First-principles data

Crystal; Space group; Theory; Remark; Result; experimental value
YPt4CuGa2; P4/mmm; PET-OMAD-S (machine-learned potential); -; "G_VRH 47.59 GPa; E_Hill 130.3 GPa; C11 213.6 GPa; C12 136.8 GPa; C13 144.2 GPa; C33 222.0 GPa"; -
Sc₄As₃N; Pm3̄m; PBEsol; -; "G_VRH 67.88 GPa; E_Hill 167.2 GPa; highest Gamma-point phonon wavenumber of the calculated cell 322.1 cm-1; Poisson's ratio from the Hill-averaged bulk and shear moduli 0.231; longitudinal wave velocity of the polycrystalline aggregate 6.328 km/s; polycrystalline transverse sound velocity 3.741 km/s"; -
MoWTaNb; Pmmm; PET-MAD-S 1.6 (machine-learned potential); -; "G_VRH 64.61 GPa; E_Hill 170.9 GPa; Poisson's ratio from the Hill-averaged bulk and shear moduli 0.323; longitudinal wave velocity of the polycrystalline aggregate 4.258 km/s; polycrystalline transverse sound velocity 2.179 km/s; θD^el 283.2 K"; MoWTaNb (Im-3m): Young's modulus = 220 GPa (296 K, from compression stress-strain curve, compression test)
CuPdSr₂; R3m; MACE-MPA-0 (machine-learned potential); -; "G_VRH 10.01 GPa; E_Hill 25.79 GPa; C11 48.07 GPa; C12 23.90 GPa; C13 6.87 GPa; C33 26.66 GPa"; -
Ir₂NbHfCa; I4̄m2; PET-OMat-S (machine-learned potential); -; "G_VRH 39.09 GPa; E_Hill 106.7 GPa; C11 175.1 GPa; C12 112.3 GPa; C13 106.1 GPa; C33 182.8 GPa"; -
YBaSe₂F; P4/mmm; PET-MAD-S 1.6 (machine-learned potential); -; "G_VRH 32.22 GPa; E_Hill 81.55 GPa; C11 122.3 GPa; C12 30.96 GPa; C13 15.62 GPa; C33 153.2 GPa"; -
Ni₃CoTa₂; R3̄m; SevenNet-l3i5 (machine-learned potential); -; "G_VRH 82.38 GPa; E_Hill 221.6 GPa; highest Gamma-point phonon wavenumber of the calculated cell 392.1 cm-1; Poisson's ratio from the Hill-averaged bulk and shear moduli 0.345; longitudinal wave velocity of the polycrystalline aggregate 5.194 km/s; polycrystalline transverse sound velocity 2.528 km/s"; -
Tl₂MgSe₄; R3̄m; LDA; -; "G_VRH 13.27 GPa; E_Hill 36.06 GPa; C11 59.14 GPa; C12 35.33 GPa; C13 27.60 GPa; C33 84.72 GPa"; -
Mg₃Ni₂Rh; P4/mmm; MACE-MPA-0 (machine-learned potential); -; "G_VRH 45.35 GPa; E_Hill 116.7 GPa; C11 121.6 GPa; C12 77.86 GPa; C13 70.58 GPa; C33 136.9 GPa"; -
SnMoScN; P6₃mc; MACE-MPA-0 (machine-learned potential); -; "G_VRH 57.62 GPa; E_Hill 149.2 GPa; C11 182.7 GPa; C12 81.54 GPa; C13 85.88 GPa; C33 228.2 GPa"; -
PdIrO₂; R3̄m; PET-OMAD-S (machine-learned potential); -; "G_VRH 49.39 GPa; E_Hill 137.1 GPa; C11 257.9 GPa; C12 132.4 GPa; C13 188.8 GPa; C33 380.1 GPa"; -
Mo₆W₄TiZr; C2/m; PET-OMat-S (machine-learned potential); -; "G_VRH 88.69 GPa; E_Hill 235.9 GPa; Poisson's ratio from the Hill-averaged bulk and shear moduli 0.330; longitudinal wave velocity of the polycrystalline aggregate 5.328 km/s; polycrystalline transverse sound velocity 2.683 km/s; θD^el 353.4 K"; -
Cd₂SrBa₃Sb₄; Cm; SevenNet-0 (machine-learned potential); -; "G_VRH 13.68 GPa; E_Hill 35.75 GPa; highest Gamma-point phonon wavenumber of the calculated cell 115.3 cm-1; alloy formation enthalpy from the Cmc21 parent compounds Ba₂CdSb₂ and Sr₂CdSb₂ -0.144 meV/atom; Poisson's ratio from the Hill-averaged bulk and shear moduli 0.307; longitudinal wave velocity of the polycrystalline aggregate 3.021 km/s"; -
Cd2Zn3S3Se2; Imm2; MACE-MPA-0+D3(BJ) (machine-learned potential); -; "G_VRH 21.58 GPa; E_Hill 58.14 GPa; Poisson's ratio from the Hill-averaged bulk and shear moduli 0.347; longitudinal wave velocity of the polycrystalline aggregate 4.349 km/s; polycrystalline transverse sound velocity 2.104 km/s; θD^el 247.6 K"; -
B₂Se₂ClF; Amm2; SevenNet-l3i5+D3(BJ) (machine-learned potential); -; "G_VRH 6.73 GPa; E_Hill 17.58 GPa; highest Gamma-point phonon wavenumber of the calculated cell 1219 cm-1; Poisson's ratio from the Hill-averaged bulk and shear moduli 0.306"; -
CdCaSr; P4/nmm; PET-MAD-S 1.6 (machine-learned potential); -; "G_VRH 8.23 GPa; E_Hill 21.87 GPa; C11 24.40 GPa; C12 21.05 GPa; C13 16.07 GPa; C33 37.34 GPa"; -
NbNiP₂; P6₃/mmc; SevenNet-l3i5 (machine-learned potential); -; "G_VRH 91.45 GPa; E_Hill 240.2 GPa; C11 283.8 GPa; C12 142.1 GPa; C13 183.8 GPa; C33 386.1 GPa"; -
Na3SbS4; P-43m; PBEsol; -; "G_VRH 6.21 GPa; E_Hill 17.14 GPa; C11 30.46 GPa; C12 20.47 GPa; C44 7.19 GPa"; -
MgSrBaAs₂; Cmc2₁; PET-OMAD-S+D3(BJ) (machine-learned potential); -; "G_VRH 25.48 GPa; E_Hill 63.28 GPa; Poisson's ratio from the Hill-averaged bulk and shear moduli 0.242; longitudinal wave velocity of the polycrystalline aggregate 3.991 km/s; polycrystalline transverse sound velocity 2.329 km/s; θD^el 252.6 K"; -
Au₂GaSb; R3̄m; PET-OMAD-S (machine-learned potential); doubtful: it relaxed to a cell whose proportions differ from the given one's by over 8%; "G_VRH 22.22 GPa; E_Hill 62.13 GPa; C11 149.4 GPa; C12 88.92 GPa; C13 89.43 GPa; C33 104.0 GPa"; -
BaTiF₆ (barium hexafluorotitanate); Fm3̄m; LDA; -; "G_VRH 17.26 GPa; E_Hill 46.71 GPa; C11 139.4 GPa; C12 9.64 GPa; C44 3.90 GPa"; -
Sr₃GeO; Imma; PBEsol; -; "G_VRH 20.13 GPa; E_Hill 53.22 GPa; Poisson's ratio from the Hill-averaged bulk and shear moduli 0.322; longitudinal wave velocity of the polycrystalline aggregate 4.051 km/s; polycrystalline transverse sound velocity 2.077 km/s; θD^el 236.8 K"; -
Hg₇S₃SeTe₃; R3m; Stillinger-Weber (force field); -; "G_VRH 16.23 GPa; E_Hill 43.99 GPa; C11 70.50 GPa; C12 39.08 GPa; C13 38.58 GPa; C33 82.47 GPa"; -
MgK₂BrClI₂; Immm; SevenNet-0 (machine-learned potential); -; "G_VRH 6.95 GPa; E_Hill 18.53 GPa; highest Gamma-point phonon wavenumber of the calculated cell 238.1 cm-1; Poisson's ratio from the Hill-averaged bulk and shear moduli 0.334; longitudinal wave velocity of the polycrystalline aggregate 2.951 km/s; polycrystalline transverse sound velocity 1.474 km/s"; -